Simulation summary

Formula  Space group  Case  Theory  Nearest O–Al separation [Å]
RuAl  Pm3̄m  F-O complex (off-center substitutional F at the Ru site, interstitial O), CsCl type structure, 108-site supercell, 5.41 Å apart, sharing no host neighbours, F beside 2 Al, O beside 2 Al and 1 Ru  r²SCAN  1.80